Within r2SCAN+rVV10, ordered MgTe0.8S0.2 (I-4m2) is found to have a shear elastic modulus of 14 GPa and an E of 38 GPa.